Simulation summary

* Na2Te2O7 in Imma: DD-r²SCANH with spin-orbit coupling calculated Eg 4.20 eV